Calculated properties

With DFT (r2SCAN), we obtain for a Ga atom (bonded to 4 O; 3.93 Å from the defect) at an O vacancy holding one H (charge -1; as H on metal; the missing O was bonded to 1 Ga and 2 Zn; nearest metals Ga at 1.8 Å, Zn at 2.3 Å, Zn at 2.7 Å, In at 3.1 Å and Ga at 3.8 Å) in a-InGaZnO4 at a low density of 4.75 g/cm³ (remark: not checked against measurements; a learned potential made the glass; metals trap two of the electrons, and in HSE06 such forms are almost never as stable as charge +1; without the cell's charged background, about 0.2 eV higher per unit of positive charge; with the core hole its sign may differ) an initial-state Ga 1s binding-energy shift (relative to its element's mean in the defect-free film) of -0.44 eV and an initial-state Ga 1s binding-energy shift (relative to the same atom without the defect) of 0.10 eV.
Calculations on a Ga atom (bonded to 5 O; to 4 O without the defect; 2.56 Å from the defect) at an O vacancy holding one H (charge -1; as H on metal; the missing O was bonded to 3 Ga; nearest metals Ga at 1.9 Å, Ga at 2.0 Å, Ga at 2.6 Å, Ga at 3.2 Å and Ga at 3.4 Å) in amorphous In-Ga oxide (In:Ga = 1:5) with DFT (r2SCAN) (remark: not checked against measurements; a learned potential made the glass; metals trap two of the electrons, and in HSE06 such forms are almost never as stable as charge +1; without the cell's charged background, about 0.2 eV higher per unit of positive charge; with the core hole its sign may differ) yield an initial-state Ga 1s binding-energy shift (relative to its element's mean in the defect-free film) of -0.59 eV and an initial-state Ga 1s binding-energy shift (relative to the same atom without the defect) of -0.33 eV.
With DFT (r2SCAN), we obtain for a Ga atom (bonded to 5 O; 3.54 Å from the defect) at an O vacancy (charge +2; the missing O was bonded to 3 Ga; nearest metals Ga at 2.1 Å, Ga at 2.4 Å, Ga at 3.0 Å, Ga at 3.2 Å and Ga at 3.5 Å) in Ga2O3 in the amorphous phase (remark: not checked against measurements; a learned potential made the glass; the structure isn't a minimum in HSE06; includes a lasting rearrangement of the glass; without the cell's charged background, about 0.2 eV higher per unit of positive charge; with the core hole its sign may differ) an initial-state Ga 1s binding-energy shift (relative to its element's mean in the defect-free film) of 0.26 eV and an initial-state Ga 1s binding-energy shift (relative to the same atom without the defect) of -0.04 eV.
Calculations on a Ga atom (bonded to 4 O; 3.77 Å from the defect) at interstitial H (charge +1; as a hydroxyl; nearest metals Zn at 2.3 Å, Zn at 2.3 Å, In at 2.6 Å, In at 2.9 Å and In at 3.0 Å) in amorphous multicomponent oxide with In, Ga and Zn cations in a mole ratio of 3:1:2 with DFT (r2SCAN) (remark: not checked against measurements; a learned potential made the glass; without the cell's charged background, about 0.2 eV higher per unit of positive charge; with the core hole its sign may differ) yield an initial-state Ga 1s binding-energy shift (relative to its element's mean in the defect-free film) of 0.46 eV and an initial-state Ga 1s binding-energy shift (relative to the same atom without the defect) of 0.12 eV.
With DFT (r2SCAN), we obtain for a Ga atom (bonded to 4 O; 2.45 Å from the defect) at interstitial H (charge -1; as a hydroxyl; nearest metals Zn at 2.3 Å, Zn at 2.4 Å, Ga at 2.4 Å, Zn at 2.7 Å and Zn at 2.9 Å) in amorphous multicomponent oxide with In, Ga and Zn cations in a mole ratio of 1:3:6 (remark: not checked against measurements; a learned potential made the glass; metals trap two of the electrons, and in HSE06 such forms are almost never as stable as charge +1; without the cell's charged background, about 0.2 eV higher per unit of positive charge; with the core hole its sign may differ) an initial-state Ga 1s binding-energy shift (relative to its element's mean in the defect-free film) of 0.24 eV and an initial-state Ga 1s binding-energy shift (relative to the same atom without the defect) of -0.02 eV.
With DFT (r2SCAN), we obtain for a Ga atom (bonded to 4 O; to 5 O without the defect; 2.01 Å from the defect) at an O vacancy (charge 0; the missing O was bonded to 1 In, 1 Ga and 1 Zn; nearest metals In at 1.9 Å, Zn at 2.0 Å, Ga at 2.0 Å, Zn at 3.2 Å and Zn at 3.3 Å) in amorphous In-Ga-Zn oxide (In:Ga:Zn = 1:1:4) (remark: not checked against measurements; a learned potential made the glass; it may ionize in a larger cell; with the core hole its sign may differ) an initial-state Ga 1s binding-energy shift (relative to its element's mean in the defect-free film) of 0.44 eV and an initial-state Ga 1s binding-energy shift (relative to the same atom without the defect) of 0.47 eV.
Calculations on a Ga atom (bonded to 4 O; 3.23 Å from the defect) at interstitial H (charge -1; as a hydroxyl; nearest metals Zn at 2.4 Å, Zn at 2.5 Å, In at 2.6 Å, In at 2.8 Å and In at 3.0 Å) in amorphous multicomponent oxide with In, Ga and Zn cations in a mole ratio of 2:1:1 with DFT (r2SCAN) (remark: not checked against measurements; a learned potential made the glass; metals trap two of the electrons, and in HSE06 such forms are almost never as stable as charge +1; without the cell's charged background, about 0.2 eV higher per unit of positive charge; with the core hole its sign may differ) yield an initial-state Ga 1s binding-energy shift (relative to its element's mean in the defect-free film) of 0.19 eV and an initial-state Ga 1s binding-energy shift (relative to the same atom without the defect) of 0.07 eV.
Calculations on a Ga atom (bonded to 5 O; 2.44 Å from the defect) at an O vacancy holding two H (charge +2; as one H on metal and a hydroxyl; the missing O was bonded to 1 Ga and 3 Zn; nearest metals Ga at 1.7 Å, Zn at 2.1 Å, Zn at 2.2 Å, Zn at 2.7 Å and Ga at 3.0 Å) in amorphous multicomponent oxide with In, Ga and Zn cations in a mole ratio of 1:3:2 with DFT (r2SCAN) (remark: not checked against measurements; a learned potential made the glass; includes a lasting rearrangement of the glass; without the cell's charged background, about 0.2 eV higher per unit of positive charge; with the core hole its sign may differ) yield an initial-state Ga 1s binding-energy shift (relative to its element's mean in the defect-free film) of -0.02 eV and an initial-state Ga 1s binding-energy shift (relative to the same atom without the defect) of 0.03 eV.